First-principles data

## substitutional N at the O site in a-InGaZnO with In:Ga:Zn = 5:1:3, at an O site originally bonded to In at 2.07 Å, Zn at 2.15 Å, In at 2.23 Å, In at 2.34 Å, Fermi level at the conduction band minimum, against ½N2 and ½O2
r2SCAN results
remark: a learned potential made the glass; not checked against measurements, and a related check on crystals missed; one site in one model; may include the glass's own relaxation
E_form, charge state -1: 4.52 eV

## thermal ALD of IrSi on Si-terminated IrSi(011) (axes b < a < c) from Ir(EtCp)(cod), then SiCl4, then H2, doses: 10 Pa for 2 s then 100 Pa for 10 s then 100 Pa for 10 s, with 5 s purges, cod: 1,5-cyclooctadiene
a mean-field microkinetic model on r2SCAN+rVV10//rev-vdW-DF2 (worse than guessing on published processes) results
remark: this model missed its lab check; growth from the precursor alone may be false; the model has no sink for the precursor's carbon, so any that stays limits growth; no growth of IrSi; that may be false, as this functional puts deposition too far uphill
net areal density of Ir atoms added per cycle at 100 °C: 0.00 atoms/nm²
net areal density of Si atoms added per cycle at 100 °C: 0.00 atoms/nm²
net areal density of Ir atoms added per cycle at 200 °C: 0.00 atoms/nm²
net areal density of Si atoms added per cycle at 200 °C: 0.00 atoms/nm²

## Si(110), with one H on each top Si atom, after replacing 2.4 H per nm² by Cl, 1.25 nm² cell
r2SCAN+rVV10 results
remark: this method missed its lab check on level shifts
modification-induced vacuum level shift, measured against the potential deep inside the slab: 0.47 eV

## amorphous In-Ga-Zn-O (In:Ga:Zn = 4:2:3), 12 O atoms (those within 4 Å of the defect) at an O vacancy holding one H (charge +1; as H on metal; the missing O was bonded to 1 In, 1 Ga and 2 Zn; nearest metals Ga at 1.7 Å, Zn at 2.1 Å, In at 2.5 Å, Zn at 2.8 Å and Zn at 3.5 Å)
r2SCAN results
remark: not checked against measurements; a learned potential made the glass; without the cell's charged background, about 0.2 eV higher per unit of positive charge
average initial-state O 1s core-level binding energy shift relative to the same atoms in the defect-free structure: 0.11 eV